First-principles data

* Si3Sb4 (space group I-43d): PET-MAD-S 1.6 (machine-learned potential) formation enthalpy 0.4 eV atom⁻¹